DFT results

(-111) surface of monoclinic HfO2, originally clean, then Cl-substituted (O replaced by 2 Cl, 3.1 per nm²), recoil ejection of HfCl from the surface, E_kick = 25.31 eV away from the surface along its normal, on HfCl as a whole incl. bridging ligands, single run, 4 Hf-O, 1 Hf-Cl and 1 Cl-Hf anchoring bonds, Hf 2.33 Å below the topmost atom, 1.31 nm² cell, 0 K, fragment tracked as kicked atoms with attached ligands, dissociated ones removed / r2SCAN molecular dynamics / rise of the departing fragment (at 338.8 fs): 6.52 Å